Calculated properties

When the cleavage of the Si–H bond in the Si(GeH3)(OH)2–H cluster model of SiGe by OH⁻ in aqueous solution (3 further explicit waters, etchant at 1 mol/L, an alternative to the lowest path found, associative path) is calculated with PBE0-D3(BJ)/SMD//B3LYP-D4 (remark: this method missed its lab check), the activation free energy at 25 °C (largest rise from the reactants or any earlier minimum) is 53.6 kJ mol⁻¹.

When the oxidative attack of aqueous HO2⁻ on the Si–Ge bond of the SiHF2–GeH3 cluster model of SiGe (3 further explicit waters, etchant at 1 mol/L, multistep oxidation) is calculated with r²SCAN-D4/SMD//B3LYP-D4 (remark: this method missed its lab check; ωB97M-V's barriers for Ge and SiGe are far above those from measured etch rates), the activation free energy at 25 °C (largest rise from the reactants or any earlier minimum) is 22.7 kJ mol⁻¹ and the log10 of the pseudo-first-order Eyring rate constant per bond in s⁻¹ at 25 °C and 1 mol/L etchant is 8.8.

When the OH⁻-induced splitting of the Si–N bond of the water-solvated silicon nitride cluster Si(NH2)3-NHSi(OH)3 (3 further explicit waters, etchant at 1 mol/L, an alternative to the lowest path found, associative path) is calculated with ωB97M-V/SMD//B3LYP-D4 (remark: this method missed its lab check; ωB97M-V's Si-N barriers are far below those from measured etch rates), the activation free energy at 25 °C (largest rise from the reactants or any earlier minimum) is 56.5 kJ mol⁻¹.

We ran ωB97M-V/C-PCM//B3LYP-D4 on Si–N bond cleavage by F⁻ in the silicon nitride cluster model Si(NH2)2F-NHSiH3 in aqueous solution (4 further explicit waters, etchant at 1 mol/L, a second alternative to the lowest path found, associative path) (remark: this method missed its lab check; ωB97M-V's Si-N barriers are far below those from measured etch rates) and found that its activation free energy at 25 °C (largest rise from the reactants or any earlier minimum) is 88.3 kJ mol⁻¹.